Simulation summary

We ran r²SCAN+rVV10 shifted to the HSE06 gap on Cs6HBr2Cl3 (C2/m, monoclinic) and found that its refractive index at long wavelengths is 1.60, its electronic permittivity is 2.57, its refractive index at 589 nm is 1.63, its birefringence at long wavelengths is 0.001, its birefringence at 589 nm is 0.001 and its Abbe number is 34.